Calculated properties

FeNi3Al4 in P4/mmm, No. 123, -2.4% biaxial strain in the (100) plane
functional: PET-OMAD-S (machine-learned potential)
remark: without LO-TO splitting
highest zone-center phonon: 419 cm⁻¹

AuCu in Pm-3m, No. 221
functional: DFT (r2SCAN)
remark: without LO-TO splitting
highest zone-center phonon: 177 cm⁻¹

hafnium germanate in Cmmm, No. 65, at 20 GPa
functional: HSE06+BSE
refractive index at 589 nm with excitons: 2.049

SrCa2Ga in P4mm, No. 99
functional: optPBE-vdW
formation energy: -0.24 eV per atom

AuAlS2 in C2/c
functional: rev-vdW-DF2
electron effective mass: 0.27 electron masses

FeNi5 in Cmmm, No. 65, on the lattice of PdNi5
functional: DFT (LDA)
calculated band gap: 0.00 eV

LiCu2SbS4 in I-42m, No. 121
functional: DFT (PBEsol)
elastic Debye temperature: 287.5 K

AgMgBi in C2/m, No. 12
functional: DFT (r2SCAN)
density of states within about 0.2 eV of the Fermi level: 0.084 states/eV per atom